DFT results

With r2SCAN meta-GGA, we obtain for zinc oxide (ZnO) in No. 223 a net magnetization of 0.00 Bohr magnetons per atom. In experiments on ZnO (P63mc), the saturation moment per atom is 0.0045 μB (298 K, defect-induced magnetism, 480 nm thick film, maximum versus thickness; bulk is diamagnetic, SQUID magnetometry).